Simulation summary

When gaseous SnMe2(NMe2)⁺ (singlet, cation of: (dimethylamido)dimethyltin) is calculated with ωB97X-D3(BJ), the ZPE is 4.247 eV.
When gaseous CuCl(NCMe)⁻ (doublet, anion of: (acetonitrile)chlorocopper) is calculated with ωB97X-D3(BJ), the ZPE is 1.242 eV, the lowest harmonic vibrational frequency is 41 cm^-1 and the highest harmonic vibrational frequency is 3120 cm^-1.
We ran ωB97X-D3(BJ) on gaseous TaCl2(NH2) (name: amidodichlorotantalum) (remark: a ground state's spin is unsure) and found that its ZPE is 0.726 eV, its lowest harmonic vibrational frequency is 83 cm^-1 and its highest harmonic vibrational frequency is 3646 cm^-1.
We ran ωB97X-D3(BJ) on gaseous InH2(iPr) (name: dihydrido(isopropyl)indium) and found that its ZPE is 2.849 eV.